Computed values

DFT-r2SCAN run on Ag segregant at the N-terminated Ru(0001)/TiN(111) coincidence interface, one solute atom per 1.01 nm², matched at 16:13 surface cells, rotated by 13.9°, TiN strained by 0.3% and 0.3% (remark: not checked against measurements; an idealized interface, with no sites tried inside the TiN) finished: segregation energy from a substitutional site in bulk Ru (negative if bound) (most stable site) = -0.89 eV
DFT-r2SCAN run on Mn at the Σ13 (31-40)[0001] STGB in hcp Ru, substituting for Ru 3.2 Å from the boundary plane, one solute atom per 0.83 nm² (remark: this method missed its lab check) finished: segregation energy from a substitutional site in bulk Ru (negative if bound) = -0.14 eV